Formula; Symmetry; System; Functional; Result
C18H24K2O8S2; P-1; -; r2SCAN+rVV10; "electron occupation of the 3p subshell per potassium atom 6.0; potassium 3p band centre (filled states only, valence band top at zero) -10.88 eV; electron occupation of the 1s subshell per hydrogen atom 0.7; hydrogen 1s band centre (filled states only, valence band top at zero) -4.89 eV; electron occupation of the 2p subshell per carbon atom 3.0; carbon 2p band centre (filled states only, valence band top at zero) -4.10 eV"
VRh5Zn2; I4/mmm; -; DFT-r2SCAN; cell volume per atom 13.4 A^3/atom
CuMoO4; P-1; -; DFT-r2SCAN; spacing between the uppermost valence band and the next one of like spin 0.06 eV
Cs3K2AgBi2; R-3m; -; r2SCAN + spin-orbit coupling; "magnitude of the valence-band spin splitting 0.00 meV; k-linear spin-splitting coefficient of the valence band 0.00 eV Å; spin-orbit-induced spin splitting in the conduction band 0.00 meV; conduction-band spin-splitting coefficient α 0.00 eV Å"
LiAuO2; I4122; -; DFT-r2SCAN; "electron DOS effective mass 3.9 m0; N_c at 300 K 1.9e+20 per cm³; energy separation to the next conduction band 1.30 eV; hole mass 5.7 m0; hole DOS mass m_dh 17 m0; valence-band effective DOS at 300 K 1.8e+21 per cm³"
Rb2MnHCl6; I4/mmm; -; r2SCAN+U+rVV10; effective mass of electrons in the (001) plane 1.3 m0
defect stannite ZnIn2Se4; I-42m; -; r2SCAN+rVV10; bulk modulus 39 GPa
MgRh3(SO4)6; R3; -; DFT-HSE06; largest sphere-integrated Rh moment magnitude 0.50 μ_B
FeIr5; Cmmm; 193Ir Mössbauer spectrum; DFT-r2SCAN; average Mössbauer isomer shift (IS) referenced to iridium metal 0.25 mm/s
SrBi(BF4)F6; P21/c; -; DFT-r2SCAN; hole effective mass along the c axis 31 m0
La2RhPt7P; Amm2; -; DFT-r2SCAN; "minimum Rh–P interatomic distance 2.18 angstrom; minimum Pt–P interatomic distance 2.27 angstrom; nearest-neighbour spacing d(Pt–Pt) 2.67 angstrom; minimum La–Pt interatomic distance 3.03 angstrom"
NaMo6Cl13; P-1; -; r2SCAN+U+rVV10 shifted to the HSE06 gap; "n(589 nm) at 29° from c 2.51; index of refraction at 589 nm along a principal axis tilted 10° from b 2.52; principal refractive index at 589 nm (48° from a) 2.55"